Computed values

[rev-vdW-DF2] Se-substitutional Ti in freestanding ML 2H-WSe2: most stable charge with Fermi level in mid gap = 0.00 e
[rev-vdW-DF2] cobalt substituting for tungsten next to one hydrogen adatom in free-standing monolayer 2H-WS2: most stable charge with Fermi level in mid gap = 0.00 e
[rev-vdW-DF2] an adatom of Pt on free-standing monolayer phosphorene: most stable charge with Fermi level in mid gap = 0.00 e
[HSE] C on B's site beside P on N's site in free-standing monolayer h-BN: most stable charge with Fermi level in mid gap = 0.00 e, highest stable charge = 1 e, lowest stable charge = -1 e
[dielectric-dependent range-separated hybrid r2SCAN] interstitial C inside the layer in free-standing monolayer 2H-MoTe2: most stable charge with Fermi level in mid gap = 0.00 e, highest stable charge = 2 e, lowest stable charge = 0.00 e
[r2SCAN+rVV10] (O_S)_2 complex on adjacent sites across the thickness of a free-standing 2H-MoS2 single layer: most stable charge with Fermi level in mid gap = 0.00 e
[r2SCAN+rVV10] substrate-free 1L 2H-MoSe2 containing an intralayer C interstitial: most stable charge with Fermi level in mid gap = 0.00 e
[rev-vdW-DF2] an adatom of Hf on free-standing monolayer 1T-SnS2: most stable charge with Fermi level in mid gap = 1 e